First-principles data

tetragonal Ga1 Zr2 [I4/mcm], r2SCAN structure | LAK | mean Fermi velocity 4.25 ×10⁵ m/s
hexagonal Hf5 Sn3 [P63/mcm], r2SCAN structure | PBEsol | mean Fermi velocity 3.67 ×10⁵ m/s